Calculated properties

According to HSE06 on r2SCAN+rVV10 geometries, a t-HfO2 (001) slab in vacuum (P42/nmc, 8 cation layers) (indexed on a 3.6 × 3.6 × 5.2 Å cell, in-plane lattice relaxed, with areas as cut, bare) (remark: not checked against measurements) has a total energy of the corresponding bulk phase relative to the bulk m-phase (P21/c) of 154.7 meV per cation.
At the PBEsol on r2SCAN+rVV10 geometries level, a t-ZrO2 (110) slab in vacuum (P42/nmc, 6 cation layers) (indexed on a 3.6 × 3.6 × 5.2 Å cell, with 1 × (O replaced by 2 F) on each face per 26 Å² cell) (remark: not checked against measurements) shows a total energy of the corresponding bulk phase relative to the bulk m-phase (P21/c) of 78.7 meV per cation.
At the one-shot HSE06 on r2SCAN+rVV10 orbitals and geometries level, a t-Hf0.5Zr0.5O2 (110) slab in vacuum (P42/nmc, 6 cation layers) (indexed on a 3.6 × 3.6 × 5.2 Å cell, Hf and Zr in alternate planes, with 1 H2O taken up on each face per 26 Å² cell) (remark: not checked against measurements) shows a total energy of the corresponding bulk phase relative to the bulk m-phase (P21/c) of 125.9 meV per cation.